DFT results

ZrNH [Pnma, orthorhombic] by DFT-HSE06 → complexity factor of the holes in HSE06 1.5, hole mass in HSE06, in the lightest direction 0.14 mₑ, hole mass in HSE06, in the heaviest direction 0.91 mₑ, least vertical distance from the holes' band to the next, near its edge, in HSE06 0.61 eV, assured complexity factor of the holes in HSE06 1.5, assured density-of-states mass of the holes in HSE06 0.41 mₑ
TiSnO3 [I4/m, tetragonal] by DFT-HSE06 → complexity factor of the holes in HSE06 1.1, hole mass in HSE06, in the lightest direction 0.66 mₑ, hole mass in HSE06, in the heaviest direction 2.10 mₑ, least vertical distance from the holes' band to the next, near its edge, in HSE06 1.12 eV, assured complexity factor of the holes in HSE06 1.1, assured density-of-states mass of the holes in HSE06 0.89 mₑ
LiSbO2 [C2/c] by DFT-HSE06 → complexity factor of the holes in HSE06 3.9, hole mass in HSE06, in the lightest direction 1.44 mₑ, hole mass in HSE06, in the heaviest direction 3.91 mₑ, least vertical distance from the holes' band to the next, near its edge, in HSE06 1.20 eV, assured complexity factor of the holes in HSE06 1.9, assured density-of-states mass of the holes in HSE06 3.33 mₑ
AlSn2NbO6 [R3] by DFT-HSE06 → complexity factor of the holes in HSE06 1.0, hole mass in HSE06, in the lightest direction 0.45 mₑ, hole mass in HSE06, in the heaviest direction 0.54 mₑ, least vertical distance from the holes' band to the next, near its edge, in HSE06 2.50 eV, assured complexity factor of the holes in HSE06 1.0, assured density-of-states mass of the holes in HSE06 0.50 mₑ
rhombohedral AgBiSe2 [R-3m] by DFT-HSE06 → complexity factor of the holes in HSE06 11.9, hole mass in HSE06, in the lightest direction 0.23 mₑ, hole mass in HSE06, in the heaviest direction 0.27 mₑ, least vertical distance from the holes' band to the next, near its edge, in HSE06 0.61 eV, assured complexity factor of the holes in HSE06 11.8, assured density-of-states mass of the holes in HSE06 1.26 mₑ
SiOS [C2221, orthorhombic] by DFT-HSE06 → complexity factor of the holes in HSE06 1.2, hole mass in HSE06, in the lightest direction 1.23 mₑ, hole mass in HSE06, in the heaviest direction 8.26 mₑ, least vertical distance from the holes' band to the next, near its edge, in HSE06 0.20 eV, assured complexity factor of the holes in HSE06 1.2, assured density-of-states mass of the holes in HSE06 2.54 mₑ
BeAlB [F-43m, cubic] by DFT-HSE06 → complexity factor of the holes in HSE06 8.2, hole mass in HSE06, in the lightest direction 0.31 mₑ, hole mass in HSE06, in the heaviest direction 0.31 mₑ, least vertical distance from the holes' band to the next, near its edge, in HSE06 0.00 eV, assured complexity factor of the holes in HSE06 8.2, assured density-of-states mass of the holes in HSE06 1.26 mₑ
ZrNF (zirconium nitride fluoride) [P21/m, monoclinic] by DFT-HSE06 → complexity factor of the holes in HSE06 2.1, hole mass in HSE06, in the lightest direction 0.35 mₑ, hole mass in HSE06, in the heaviest direction 5.63 mₑ, least vertical distance from the holes' band to the next, near its edge, in HSE06 1.23 eV, assured complexity factor of the holes in HSE06 2.1, assured density-of-states mass of the holes in HSE06 1.23 mₑ
CsAgTe [P63/mmc, hexagonal], carriers: both by DFT-HSE06 → complexity factor of the holes in HSE06 2.1, assured complexity factor of the holes in HSE06 2.1, least vertical distance from the holes' band to the next, near its edge, in HSE06 0.00 eV, mean mass of the heavier carrier in HSE06 0.24 mₑ
tetragonal thallium indium diselenide, carriers: both by DFT-HSE06 → complexity factor of the holes in HSE06 1.4, assured complexity factor of the holes in HSE06 1.4, least vertical distance from the holes' band to the next, near its edge, in HSE06 1.07 eV, contrast between the electrons' and the holes' directions in HSE06 6.3, mean mass of the heavier carrier in HSE06 0.44 mₑ
Hg3TeI4 [Cc, monoclinic] by DFT-HSE06 → complexity factor of the holes in HSE06 0.8, hole mass in HSE06, in the lightest direction 0.66 mₑ, hole mass in HSE06, in the heaviest direction 1.94 mₑ, least vertical distance from the holes' band to the next, near its edge, in HSE06 0.07 eV, assured complexity factor of the holes in HSE06 0.8, assured density-of-states mass of the holes in HSE06 1.02 mₑ
ZnInPTe [R3m, rhombohedral], carriers: both by DFT-HSE06 → complexity factor of the holes in HSE06 1.1, assured complexity factor of the holes in HSE06 1.1, least vertical distance from the holes' band to the next, near its edge, in HSE06 0.09 eV
Cd(ClO4)2 [P-3m1] by DFT-HSE06 → complexity factor of the holes in HSE06 3.9, hole mass in HSE06, in the lightest direction 7.70 mₑ, hole mass in HSE06, in the heaviest direction 26.71 mₑ, least vertical distance from the holes' band to the next, near its edge, in HSE06 0.01 eV, assured complexity factor of the holes in HSE06 3.9, assured density-of-states mass of the holes in HSE06 18.26 mₑ
Dy2Sn2O7 (dysprosium stannate) [Fd-3m, cubic] by DFT-HSE06 (remark: without spin-orbit coupling) → complexity factor of the holes in HSE06 3.7, hole mass in HSE06, in the lightest direction 1.79 mₑ, hole mass in HSE06, in the heaviest direction 1.79 mₑ, least vertical distance from the holes' band to the next, near its edge, in HSE06 0.00 eV, assured complexity factor of the holes in HSE06 3.7, assured density-of-states mass of the holes in HSE06 4.24 mₑ
IrSCl [P63mc, hexagonal] by DFT-HSE06 → complexity factor of the holes in HSE06 3.0, hole mass in HSE06, in the lightest direction 1.37 mₑ, hole mass in HSE06, in the heaviest direction 1.47 mₑ, least vertical distance from the holes' band to the next, near its edge, in HSE06 0.17 eV, assured complexity factor of the holes in HSE06 3.0, assured density-of-states mass of the holes in HSE06 2.96 mₑ
Sr3AgHBrF3 [Imm2, orthorhombic] by DFT-HSE06 → complexity factor of the holes in HSE06 2.9, hole mass in HSE06, in the lightest direction 0.49 mₑ, assured complexity factor of the holes in HSE06 2.9, assured density-of-states mass of the holes in HSE06 1.51 mₑ